Within r²SCAN+rVV10, Ti3Zn3N [Fd-3m] (remark: the magnetic order is undecided) is found to have a magnetization M of 0.00 μB/atom.
In2AlN3 [Cmc2_1] was studied in r²SCANh, where its magnetization M equals 0.00 μB/atom.
cubic cobaltosic oxide was studied in r²SCAN+rVV10, where its magnetization M equals 0.00 μB/atom.
Within r²SCAN+U, Ca4MnO5 [C2/m] is found to have a magnetization M of 0.00 μB/atom.
Zr4CuO2 [Cmcm] was studied in DFT (PBEsol), where its magnetization M equals 0.00 μB/atom.
Zn12Ti23SnO60 [Cm] was studied in DFT (r2SCAN), where its magnetization M equals 0.00 μB/atom.
Ca3GaGe3 [Imm2] was studied in DFT (r2SCAN), where its magnetization M equals 0.00 μB/atom.
Within r²SCAN+rVV10, ditin trioxide [P2_1/c] is found to have a magnetization M of 0.00 μB/atom.
Li3Rh2Ga [Fddd] was studied in DFT (r2SCAN), where its magnetization M equals 0.00 μB/atom.
WPt8 [I4/mmm] was studied in DFT (r2SCAN), where its magnetization M equals 0.00 μB/atom.
Mg27Se26S [Fm-3m] was studied in r²SCANh, where its magnetization M equals 0.00 μB/atom.
6H-Ba3CoIr2O9 was studied in DFT (r2SCAN), where its magnetization M equals 0.47 μB/atom.
Within DFT (r2SCAN), SrHfSb2 [R-3m] is found to have a magnetization M of 0.00 μB/atom.
Cu2BeGeTe4 [I-4] was studied in DFT (r2SCAN), where its magnetization M equals 0.00 μB/atom.
Ga4SnO8 [C2/m] was studied in r²SCAN+rVV10, where its magnetization M equals 0.00 μB/atom.
VSi17N24 [Pm] was studied in DFT (r2SCAN) (remark: the magnetic order is undecided), where its magnetization M equals 0.02 μB/atom.
Gd2(CN2)NI [Cmmm] was studied in DFT (r2SCAN), where its magnetization M equals 0.00 μB/atom.
La5Sb4Te [Immm] was studied in DFT (r2SCAN), where its magnetization M equals 0.00 μB/atom.
Sc5SbTe4 [R-3m] was studied in r²SCAN+rVV10, where its magnetization M equals 0.00 μB/atom.
Within DFT (r2SCAN), RhAsO4 [I4_1md] is found to have a magnetization M of 0.00 μB/atom.
Within optB86b-vdW, PbS3 [P2_1/m] is found to have a magnetization M of 0.00 μB/atom.
CuMg2GaS4 [I-42m] was studied in HSEsol, where its magnetization M equals 0.00 μB/atom.
Within r²SCAN+rVV10, caesium dithionate [P6_3mc] is found to have a magnetization M of 0.00 μB/atom.
Sr2CuInO3S [P4/nmm] was studied in DFT (r2SCAN), where its magnetization M equals 0.00 μB/atom.
Within DFT (r2SCAN), AlSiPo [R-3m] is found to have a magnetization M of 0.00 μB/atom.
CuHgF4 [I4/mcm] was studied in DFT (r2SCAN), where its magnetization M equals 0.00 μB/atom.
Within r²SCANh, Zn16Nb7PN24 [Pm] is found to have a magnetization M of 0.00 μB/atom.
Within DFT (PBEsol), SrW4O12 [Im-3m] is found to have a magnetization M of 0.00 μB/atom.
Within DFT (PBEsol), orthorhombic zinc germanium dinitride is found to have a magnetization M of 0.00 μB/atom.
Within r²SCAN+rVV10, La5Ge3N [I4/mcm] is found to have a magnetization M of 0.00 μB/atom.
Within HSEsol, Sn11RuO24 [Pmmm] is found to have a magnetization M of 0.00 μB/atom.
BaZnBi2 [I4/mmm] was studied in DFT (r2SCAN), where its magnetization M equals 0.00 μB/atom.